First-principles data

Task: estimate the optB88-vdW//rev-vdW-DF2 result for CH* on Si-terminated TaSi2(10-12) precovered with 7.9 Si*/nm² (A = 1.53 nm²) (remark: the same calculation in rev-vdW-DF2 missed its lab check on clean surfaces).
Answer: formation energy relative to CH4(g) and H2(g) 0.92 eV and ΔΔE_ads vs. clean surface (positive = weaker binding) 0.23 eV

Task: estimate the r²SCAN molecular dynamics result for a primary Ga recoil in GaP (F-43m, cubic) (one 35.7 eV recoil event along [1 1 0.17] in a 144-atom cell at 0 K, 4-fold coordinated by P, launched 28° from the vector to a bonded neighbour, initial line of flight passing 0.5 Å from the Ga atom 3.8 Å ahead).
Answer: excess potential energy over the defect-free crystal at t = 5.7 fs 2.27 eV, excess potential energy over the defect-free crystal at t = 8.06 fs 4.79 eV, excess potential energy over the defect-free crystal at t = 11.87 fs 8.20 eV, excess potential energy over the defect-free crystal at t = 17.62 fs 6.56 eV, excess potential energy over the defect-free crystal at t = 26.13 fs 10.23 eV and excess potential energy over the defect-free crystal at t = 38.09 fs 15.24 eV

Task: estimate the LC-ωPBE-D3(BJ)/SMD//B3LYP-D4 result for the aqueous cleavage of the Si-N bond of Si(NH2)(OH)2-NH2 (a cluster model of silicon nitride) by HF with HCl (3 further explicit waters, etchant at 1 mol/L, its parts already together, associative path) (remark: this method missed its lab check).
Answer: Gibbs free energy of the reactant complex relative to the separated reactants at 25 °C -36.3 kJ mol⁻¹, G(TS1) − G(separated reactants) for Si–F bond formation with H transfer at 25 °C -14.0 kJ mol⁻¹, free-energy difference at 25 °C (first intermediate, an adduct, minus separated reactants) -58.5 kJ mol⁻¹, free energy at 25 °C of the second activated complex (2 hydrogen transfers) relative to the sum of the individual reactant free energies -49.9 kJ mol⁻¹, relative Gibbs energy of the adduct INT2 (25 °C, separated reactants as zero) -52.4 kJ mol⁻¹ and G_rel of the 3rd TS (3 H transfers, T = 25 °C, separated reactants as reference) -47.3 kJ mol⁻¹

Task: estimate the ωB97M-V/SMD//B3LYP-D4 result for the transition state in the aqueous cleavage of the Si-Si bond of Si(SiH3)(OH)2-SiH3 (a cluster model of silicon) by HF (no further explicit waters, etchant at 1 mol/L, direct path with no adduct; at this point: Si-F forms, Si-Si breaks and H transfer).
Answer: Wiberg bond order between the central Si and the leaving Si 0.38, charge of the central Si in Knizia's intrinsic atomic orbital scheme 1.30 e, partial charge on the leaving silicon from intrinsic atomic orbital analysis 0.50 e and forming-bond Si–F Wiberg index 0.13

Q: What does TASK on r²SCAN+rVV10 geometries give for a shorted capacitor of wurtzite AlN (0001) between Pt(111) electrodes (8 cation planes thick, fcc Pt strained to fit the film, abrupt single-domain model, with 1 N added for each outermost cation at its top interface, at the top electrode) (remark: the same calculation in r2SCAN+rVV10 missed its lab check; an electrode reconstructed; includes any change in the interface's bonding)?
A: The electron barrier with polarization pointing away from the electrode minus that with it pointing toward the electrode is 1.88 eV.

Task: estimate the r²SCAN+rVV10 result for substitutional P at the S site in a freestanding 2H-WS2 monolayer under a tensile biaxial strain of 2% (remark: a lower bound, as the guest's own compounds aren't counted; not checked against measurements).
Answer: E_f (q = 0), W-rich, μ_P from black P 0.69 eV and E_f (q = 0), S-rich, μ_P from black P 1.95 eV

Task: estimate the LAK result for La on Hf's site in a stack of monoclinic HfO2(010) between TiN(001) electrodes with 7.5 more O per nm² (N = 9.4×10¹³ cm⁻², m-HfO2 site coordinated to 7 O, 10.8 Å from the electrode's outermost plane at interface 2) (remark: one site in one model; not checked against measurements).
Answer: defect formation energy at the Fermi energy of the electrode relative to double-hcp lanthanum and hcp hafnium 2.30 eV

Task: estimate the rev-vdW-DF2//r²SCAN+rVV10 result for the reaction HCl(g) → Cl(surface) + 1/2 H2(g) on Cl adsorbed on clean Ir(100), coverage 10.2 nm⁻² (cell area 1.18 nm²) (remark: r2SCAN+rVV10 missed its lab check).
Answer: ΔE_r averaged over coverage from 0 to this value -0.84 eV

Q: What does optB86b-vdW on r²SCAN geometries give for vacancy-mediated migration of Sc in MoSi2 (I4/mmm, tetragonal) (on the Mo sublattice, in a pair with one Mo vacancy) (remark: not checked against measurements; may not be converged with the cell's size)?
A: The E_b(solute–vacancy), with E_b > 0 for attraction is 0.16 eV.

Task: estimate the optB88-vdW//rev-vdW-DF2 result for H adatom on the mixed Al/Sc-terminated Al3Sc(111) surface with 3.0 Cp per nm² preadsorbed (A = 2.03 nm²) (remark: the same calculation in rev-vdW-DF2 missed its lab check on clean surfaces; the surface itself rearranges; may include a further rebuilding of the surface; the clean surface's cell may differ in width).
Answer: ΔΔE_ads vs. clean surface (positive = weaker binding) 0.11 eV

Q: What does DFT-HSE06 give for a Li–Ti defect pair (LiAl–TiAl) in wurtzite AlN (P6_3mc, hexagonal) (charge +1, spin 1, about C1 symmetry, nucleus: Al with 4 N at 1.87 to 1.89 Å, 4.61 Å from the atom with the most spin) (remark: the ground state is unsure; the isotropic part lacks core polarization)?
A: The ²⁷Al isotropic hyperfine coupling constant is -13.7 MHz and the ²⁷Al anisotropic hyperfine constant b (A∥ = a + 2b) is 0.65 MHz.

Q: What does DFT-r2SCAN give for an O atom (bonded to 2 In, 1 Ga and 1 Zn; 3.35 Å from the defect) at two interstitial H from a split H2 (charge 0; as one H on metal and a hydroxyl; the metals nearest to either H are In at 1.8 Å, In at 2.6 Å, In at 2.6 Å, In at 2.6 Å and In at 2.7 Å) in amorphous In-Ga-Zn-O (In:Ga:Zn = 4:1:1) (remark: such values missed their lab check; a learned potential made the glass)?
A: The electric quadrupole coupling constant C_Q of the O-17 nucleus is 1.79 MHz and the η_Q is 0.32.

Task: estimate the ωB97X-D3(BJ) result for the gas-phase reaction CoCp(CO)2 + Si(OH)(OSiH3)3 → Co(OH)(CO)2 + Si(OSiH3)3(cyclo[CHCHCHCHCH]) (second reactant: a molecular model of a lone silanol; surface modeled: silica).
Answer: change in entropy from reactants to products at 298 K and 1 bar 22.6 J/(mol K) and ΣZPE(products) − ΣZPE(reactants) -11.3 kJ mol⁻¹

Q: What does LAK on r²SCAN geometries give for an O atom (bonded to 1 In, 1 Ga and 2 Zn; 3.91 Å from the defect) at an O vacancy holding one H (charge -1; as H on metal; the missing O was bonded to 2 In and 1 Ga; nearest metals In at 2.0 Å, Ga at 2.2 Å, In at 2.3 Å, In at 3.4 Å and Ga at 3.6 Å) in amorphous In-Ga-Zn-O (In:Ga:Zn = 3:1:1) (remark: such values missed their lab check; a learned potential made the glass; metals trap two of the electrons, and in HSE06 such forms are almost never as stable as charge +1)?
A: The electric quadrupole coupling constant C_Q of the O-17 nucleus is -2.05 MHz.

Q: What does DFT-r2SCAN give for an O atom (bonded to 1 Ga and 3 Zn; 2.78 Å from the defect) at an O vacancy holding two H (charge 0; as two H on metals; the missing O was bonded to 1 Ga and 3 Zn; nearest metals Ga at 1.8 Å, Zn at 2.1 Å, Zn at 2.2 Å, Zn at 3.1 Å and Zn at 3.2 Å) in amorphous Ga-Zn oxide (Ga:Zn = 1:2) (remark: such values missed their lab check; a learned potential made the glass; includes a lasting rearrangement of the glass)?
A: The electric quadrupole coupling constant C_Q of the O-17 nucleus is 3.18 MHz and the η_Q is 0.80.

Task: estimate the DFT-HSE06 result for interstitial H in amorphous In-Sn-Zn oxide (In:Sn:Zn = 3:1:2) (145-atom sample no. 5, Fermi level at the conduction band minimum, against ½H2) (remark: a learned potential made the glass; not checked against measurements; includes a lasting rearrangement of the glass).
Answer: E_form at the most stable site (OH beside 2 trapped e⁻, q = -1) 0.30 eV

Q: What does DFT-HSE06 give for a V_O–Al complex (2 Al in place of 2 Hf adjacent to the vacancy) near the HfO2/SiO2 interface (both amorphous) (d_int = 1.2 Å (in a-HfO2, from interface #1)) (remark: one site in one model; a metastable level; the glass itself may hold the carrier; a nearby site is lower; a lower state of another sort isn't counted; includes a wider rearrangement of the stack; this method missed its lab check)?
A: The thermodynamic charge-state transition energy (-1/-2) measured from the valence band top of amorphous HfO2 is 4.61 eV.

Q: What does r²SCAN on r²SCAN+rVV10 geometries give for a C atom (bonded to O and 2 C; one of 2 alike) of intact adsorbed acetylacetone (enol) on hydroxylated anatase TiO2(001) at a terminal OH coverage of 4.7 nm⁻² (θ = 0.78 nm⁻²) (remark: the real surface's full reconstruction is left out; less sure, as electrons probably drifted into a level that the hole pulls down)?
A: The final-state partial charge on C from Bader analysis, including the charge of the core hole is -0.34 e and the increase in the adsorbate's Bader electron population with the core hole (an overestimate of the charge transfer) is 0.15.

Task: estimate the r²SCAN+rVV10 on rescaled r²SCAN geometries result for B at a vacancy trap on the W sublattice of WN (Pm-3m, cubic) (B coordination: 3 N, incl. E_f(V_W) vs. elemental W, B source: B2H6, H2 released) (remark: not checked against measurements).
Answer: solution energy E_sol excluding zero-point energy 3.10 eV and dissolution energy with r2SCAN zero-point correction 2.81 eV

Q: What does r²SCAN + T-matrix and Boltzmann transport give for P replacing Si (PSi) in β-Si3N4 (charge state -3, off-site P (interstitial–vacancy-like), free-carrier scattering neglected, defect concentration 1×10²⁰ cm⁻³, directionally averaged) (remark: this method missed its lab check on dopants that give free carriers; the defect's scattering is probably a little low; may not be converged in the phonon mesh; this method makes the pure crystal's conductivity far too high)?
A: The κ_lat at 300 K with boundary scattering (L = 20 nm) is 15.2 W/(m·K), the κ_lat at 300 K with boundary scattering (L = 100 nm) is 27.3 W/(m·K) and the κ_lat at 300 K with boundary scattering (L = 1000 nm) is 50.2 W/(m·K).

Q: What does DFT-r2SCAN give for a silicon dangling bond back-bonded to three silicon atoms near the interface of HfSiO4 with Si(001) (0.5 Å into the Si from interface 2, the lower (001) face of Si against HfSiO4, total charge 0, reaction: Si-H + H′2 → Si-H′ + HH′) (remark: one path at one site in one model; the same calculation in HSE06 missed its lab check)?
A: The ΔE_IS relative to a lone neutral passivated DB and H2 gas is 0.16 eV, the energy of the transition state with respect to a lone neutral passivated site and a free H2 molecule is 2.60 eV and the product-state energy referenced to the isolated neutral passivated defect and gaseous H2 is 0.15 eV.

Q: What does TASK give for an Al vacancy near the interface of pseudomorphic Al0.25Ga0.75N on GaN(0001) (1.6 Å into the Al0.25Ga0.75N from interface 1, the Ga face, (0001), of GaN against Al0.25Ga0.75N, at a site bonded to 4 N) (remark: one site in one model; the defect moves or rebonds away from this site; a broken-symmetry spin state; the same calculation in HSE06 missed its lab check)?
A: The spacing of the (q/q−1) and (q+1/q) charge transition levels, U_eff = ε(q/q−1) − ε(q+1/q), at q = +2 is -0.96 eV and the spacing of the (q/q−1) and (q+1/q) charge transition levels, U_eff = ε(q/q−1) − ε(q+1/q), at q = +1 is 0.35 eV.

Q: What does RPBE give for Ta self-diffusion along the Σ7 (321)[-111] symmetric tilt grain boundary in bcc Ta (remark: the same calculation in r2SCAN missed its lab check; metastable, as the host can rebuild around the defect; may depend on the cell's width)?
A: The self-interstitial migration barrier along [1-45] (Ta) is 1.76 eV.

Task: estimate the ωB97M-V//ωB97X-D3(BJ) result for the gas-phase dissociative electron attachment e⁻ + Ti(NHMe)(NMe2)3 → Ti(NMe2)3 + NHMe⁻ (remark: not checked against measurements).
Answer: thermochemical threshold E_th(0 K) 3.07 eV